First-principles data

formula	symmetry	theory	ε_2 at 3 eV excluding the intraband (Drude) term	ε_2 at 5 eV excluding the intraband (Drude) term
UMo₁₃P₉	No. 187	r²SCAN	18	11